First-principles data

formula	symmetry	case	method	remark	energy of formation [eV]
TiBaN₂	P4/nmm, no. 129	neutral missing titanium atom (v_{Ti}), 32-atom simulation cell, with respect to the elemental phases	SevenNet-l3i5 (machine-learned potential)	-	8.61
ordered YGa₀.₇₅Al₀.₂₅	Pmm2, no. 25	neutral missing gallium atom (v_{Ga}) (site 3 of 3), 32-atom simulation cell, with respect to the elemental phases	PET-OMat-S (machine-learned potential)	-	2.21
Zn₃Cd₃SSe₅	P3m1, no. 156	neutral missing selenium atom (v_{Se}) (site 2 of 5), 36-atom simulation cell, with respect to the elemental phases	hybrid DFT (HSE06)	doubtful: it includes the strain energy of another functional's geometry	3.33
Sc2Co2Si	P-1	neutral Si vacancy, 30-atom cell, from the pure elements	DFT (PBEsol)	-	3.80
In₆AuPd₅	P2/m, no. 10	neutral missing palladium atom (v_{Pd}) (site 2 of 3), 24-atom simulation cell, with respect to the elemental phases	r2SCAN+SOC	doubtful: it includes the strain energy of another functional's geometry	0.90
Sn₂Al₃ZnCa₃	P31m, no. 157	neutral missing aluminum atom (v_{Al}), 27-atom simulation cell, with respect to the elemental phases	AM05	doubtful: it includes the strain energy of another functional's geometry	1.04
Hg2Zn5Te7	I-4m2	neutral Te-on-Zn antisite (site 2 of 3), 28-atom cell, from the pure elements	hybrid DFT (HSE06)	doubtful: it includes the strain energy of another functional's geometry	2.88
BaCuBi	P-6m2	neutral Bi vacancy, 24-atom cell, from the pure elements	MACE-MPA-0 (machine-learned potential)	-	2.72